According to r2SCAN, Nb$_{2}$Si$_{3}$C$_{5}$ (I$\bar{4}$m2, tetragonal) ((001) plane strained biaxially by -2.4%) has a lattice constant a of 3.118 Å, a lattice constant c of 23.72 Å, a density of 4.754 g/cm³, a mean distance to the nearest neighbour of 1.932 Å, a shortest distance from C to its first shell of neighbours of 1.882 Å and a longest distance from C to its first shell of neighbours of 2.091 Å. At the HSE06 level, Hg$_{5}$SrP$_{4}$ (P$\bar{3}$m1, trigonal) (remark: doubtful: it includes the strain energy of another functional's geometry) shows a formation energy of -0.01 eV per atom. According to PBEsol, Ni$_{5}$Pt$_{2}$Fe$_{3}$ (P4/mmm, tetragonal) has a volume of 11.7 Å³ per atom. At the GAM level, Ti2AlSi2 (Immm) shows a density of states within about 0.2 eV of the Fermi level of 0.472 states/eV per atom. At the HSE06@PBE level, Cd$_{4}$Se$_{2}$STe (P1, triclinic) (P1 ordered phase, 80% dissimilar pairs) shows a theoretical band gap of 1.33 eV. According to HSE06, IrRbF$_{6}$ (R$\bar{3}$m, rhombohedral) has an onset of strong absorption (10 per μm) of 4.726 eV, a reflectance at 589 nm of 4.582 %, a refractive index at 589 nm of 1.520, an extinction coefficient at 589 nm of 0.147, a refractive index at 193 nm of 1.496 and an extinction coefficient at 193 nm of 0.123. According to LDA, Sr2CoPd3Al4 (P-4m2) (on the lattice of Sr2CoPd3Ga4) has a theoretical band gap of 0.00 eV. At the HSE06 level, ZnIrFeTi (F$\bar{4}$3m, cubic) (noncollinear tetrahedral spin configuration) shows a density of states within about 0.4 eV of the Fermi level of 0.389 states/eV per atom and a largest spin moment on one atom of 3.055 μB. At the HSE06 level, CsVCl6 (C2/m) shows a shortest distance from V to another atom of 2.224 Å. At the r2SCAN level, HgCu$_{2}$SiSSe$_{3}$ (Cm, monoclinic) shows a shear modulus (Hill average) of 26.28 GPa, a Young's modulus (Hill average) of 69.96 GPa, a Poisson's ratio (Hill average) of 0.331, a longitudinal speed of sound in a polycrystal of 4.171 km/s and a transverse speed of sound in a polycrystal of 2.096 km/s. At the HSE03 level, Re$_{2}$Mo$_{2}$S$_{3}$Te$_{5}$ (P3m1, trigonal) (0.5 GPa) shows a largest spin moment on one atom of 0.808 μB. At the r2SCAN level, Pd$_{5}$Ti$_{3}$ (P4/mmm, tetragonal) (-1.2% uniaxial deformation along [100]) shows a volume of 15.3 Å³ per atom. At the PBEsol level, HfSc$_{3}$N$_{4}$ (Cmmm, orthorhombic) (-2% uniaxial deformation along [001]) shows a volume of 11.0 Å³ per atom. At the PBEsol level, BaZn2O3 (Immm) shows a transverse speed of sound in a polycrystal of 2.849 km/s and an elastic Debye temperature of 402.7 K. At the r2SCAN level, FeTiO$_{3}$ (R$\bar{3}$m, rhombohedral) (using the TiRuO$_{3}$ cell parameters) shows a density of states within about 0.2 eV of the Fermi level of 0.963 states/eV per atom, a spin polarisation near the Fermi level of 52.75 % and a largest spin moment on one atom of 3.357 μB. Experimentally, unstrained FeTiO3 (R-3) has an ordered moment of 4 μB (for Fe, approximate, neutron diffraction). According to PET-OMat-S (machine-learned potential), CuNa$_{2}$Br$_{4}$ (Cmmm, orthorhombic) has a lowest optical phonon at the zone centre (negative if imaginary) of -96.09 cm⁻¹.